rock-salt zirconium monophosphide
functional: isotropic Eliashberg theory in r²SCAN
isotropic Eliashberg T$_c$ (r2SCAN): 5.9 K

PtAu$_2$ (space group I4/mmm, #139)
functional: isotropic Eliashberg theory in r²SCAN
isotropic Eliashberg T$_c$ (r2SCAN): 0.0 K

Li$_4$RhH$_4$ (space group I4/m, #87)
functional: isotropic Eliashberg theory in r²SCAN
isotropic Eliashberg T$_c$ (r2SCAN): 0.0 K

TiRuRhIn (space group F-43m, #216)
functional: isotropic Eliashberg theory in r²SCAN
isotropic Eliashberg T$_c$ (r2SCAN): 0.0 K

CuSiP$_2$ (space group I-42d, #122)
functional: isotropic Eliashberg theory in r²SCAN
isotropic Eliashberg T$_c$ (r2SCAN): 3.1 K

CrB-type strontium monosilicide
functional: isotropic Eliashberg theory in r²SCAN
isotropic Eliashberg T$_c$ (r2SCAN): 0.0 K

Nb$_2$CN (space group R-3m, #166)
functional: isotropic Eliashberg theory in r²SCAN
isotropic Eliashberg T$_c$ (r2SCAN): 9.1 K

NaPtH3 (space group Pm-3m)
functional: isotropic Eliashberg theory in r²SCAN
isotropic Eliashberg T$_c$ (r2SCAN): 0.0 K

TlTiS$_2$ (space group P-3m1, #164)
functional: isotropic Eliashberg theory in r²SCAN
isotropic Eliashberg T$_c$ (r2SCAN): 2.1 K

Li$_6$TlGe (space group P4/mmm, #123)
functional: isotropic Eliashberg theory in r²SCAN
isotropic Eliashberg T$_c$ (r2SCAN): 2.5 K

Li$_2$IrN (space group Immm, #71)
functional: isotropic Eliashberg theory in r²SCAN
isotropic Eliashberg T$_c$ (r2SCAN): 0.2 K

PtCdPb (space group F-43m)
functional: isotropic Eliashberg theory in r²SCAN
isotropic Eliashberg T$_c$ (r2SCAN): 0.0 K

Zr$_2$Nb$_2$MoAl (space group Cmcm, #63)
functional: isotropic Eliashberg theory in r²SCAN
isotropic Eliashberg T$_c$ (r2SCAN): 8.6 K

Lu2RuZn (space group Fm-3m)
functional: isotropic Eliashberg theory in r²SCAN
isotropic Eliashberg T$_c$ (r2SCAN): 0.0 K

L21 ScCu$_2$Al
functional: isotropic Eliashberg theory in r²SCAN
isotropic Eliashberg T$_c$ (r2SCAN): 0.0 K

Hf$_4$AsSe$_3$ (space group P-6m2, #187)
functional: isotropic Eliashberg theory in r²SCAN
isotropic Eliashberg T$_c$ (r2SCAN): 0.8 K